formula	symmetry	system	method	remark	result
V4C3	Cmmm	(110) slab, terminated by half a layer of C, with 2 V beneath	DFT-r2SCAN	-	work function φ 5.1 eV
ordered BaSe0.25S0.75	Cmmm	vanadium replacing Ba, Wyckoff position 4j (0, 0.25, 0.5)	DFT-HSE06	-	(2+/+) double donor level above the valence band 0.66 eV; (2+/+) double donor level below the conduction band 2.33 eV; (+/0) donor level above the valence band 1.64 eV; (+/0) donor level below the conduction band 1.35 eV
Y2MgSe4	Fd-3m	Al on Mg's site, in the growth that favours it most	r²SCAN+rVV10 with HSE06 band edges	-	formation energy ΔE_f with the Fermi level at the center of the bandgap -0.32 eV
zinc tetracyanoplatinate (ZnPt(CN)4)	P4_2/mcm	(100) slab, terminated by half a layer of Zn, with 2 N beneath, from the bulk band edges	DFT-r2SCAN	-	electron affinity (EA) 3.4 eV
Sn3(P2O7)2	P-1	-	r²SCAN+rVV10	-	mean atomic volume 15 Å^3/atom
IGZO (InGaZnO4)	P2/m	Zn_Ga–Al_Ga center, chemically ordered alloy	DFT-HSE06	-	(0/-) acceptor level above the valence band 0.69 eV; (0/-) acceptor level below the conduction band 2.29 eV
m-Nb12O29	-	point defect Va_O⁰, 2a site (0, 0, 0), O-rich conditions	DFT-r2SCAN	-	formation energy E_f 4.6 eV
barium nickel tungstate (Ba2NiWO6)	Fm-3m	(100) slab, O-terminated, with 2 Ba beneath, from the bulk band edges	r²SCAN+U	-	electron affinity (EA) 0.6 eV
Bi2Te2O7	C2/m	(010) slab, Bi-terminated, with 2 O beneath, from the bulk band edges	DFT-r2SCAN	-	VBM depth below vacuum 5.3 eV
dicalcium germanide (Ca2Ge)	Fm-3m	point defect Va_Ge, growth conditions giving the lowest defect formation energy	r²SCAN with HSE06 band edges	further charges may be stable	formation energy ΔE_f with the Fermi level at the center of the bandgap 0.33 eV
Nb3VO8	Cm	(001) slab, terminated by 2 O, with O beneath	DFT-r2SCAN	-	work function φ 3.0 eV
zinc diphosphide (ZnP2)	Pna2_1	(110) slab, Zn-terminated, with ZnP2 beneath	DFT-r2SCAN	-	surface energy γ 0.8 J m-2